First-principles data

Compound & Symmetry & System & Theory & Remark & Result \\
\hline
Al$_{4}$Ga$_{2}$AsSb$_{5}$ & P3m1 & point defect Si$_{Al}$ (site 2 of 4), 1 in every 16 substituted & HSE06 & doubtful & calculated widest band gap in the vicinity of the Fermi level 0.559 eV \\
ZrSc$_{2}$S$_{3}$ & P6$_{3}$/mmc & point defect Vac$_{Zr}$ (q = 0), 36-atom simulation cell, with respect to the elemental phases & optPBE-vdW & doubtful: it includes the strain energy of another functional's geometry & formation enthalpy 0.87 eV \\
scheelite-type VYO$_{4}$ (101) & - & 4.6 Å thin film & HSE06 & - & EA 2.78 eV \\
AlRhRuNb & P4mm & - & PET-OMat-S (machine-learned potential) & - & formation enthalpy -0.61 eV per atom \\
V$_{2}$Mo$_{2}$S$_{5}$Te$_{3}$ & Cm & point defect Se$_{Te}$ (site 3 of 3), 1 in every 6 substituted & r2SCAN+D3(BJ) & - & DOS within ~0.4 eV of E$_{F}$ 0.513 states/eV per atom \\
Ti2MnFe & P4/mmm & (110) surface, 6.2 Å film & r²SCAN & doubtful & magnetic moment 0.58 Bohr magnetons per atom \\
Ir$_{2}$Y$_{5}$LaO$_{14}$ & C2/m & - & PBEsol & - & formation enthalpy -2.75 eV per atom \\
Hf$_{3}$S$_{5}$Te & P31m & freestanding sheet, 2L & rVV10 & doubtful & EA 5.07 eV \\
Ir$_{3}$MoTi$_{2}$Si$_{3}$ & Amm2 & - & r²SCAN & - & formation enthalpy -0.88 eV per atom \\
CaBe2Ge2-type Pd$_{2}$SrSb$_{2}$ (100) & - & 9.3 Å thin film & r2SCAN+SOC & doubtful: it includes the strain energy of another functional's geometry & surface formation energy 0.70 J/m2 \\
Al$_{4}$Ga$_{3}$CuCa$_{2}$ & P$\bar{4}$m2 & point defect Vac$_{Ga}$ (q = 0) (5-fold site), 30-atom simulation cell, with respect to the elemental phases & PBEsol & - & formation enthalpy 1.45 eV \\
CuF$_{3}$ & P6$_{3}$22 & point defect Cd$_{Cu}$, 1 in every 6 substituted & TM & doubtful: a missing or small moment may come from starting with too little spin, or none & total spin moment per cell 0.469 Bohr magnetons; maximum atom-resolved spin moment 0.115 Bohr magnetons \\